First-principles data

ZrTi2O6 (P1, #1); HSE06; computed direct gap E_g^dir 4.38 eV; computed band gap with SOC 4.37 eV
SnTc2O8 (P-3, #147); HSE06; computed direct gap E_g^dir 2.35 eV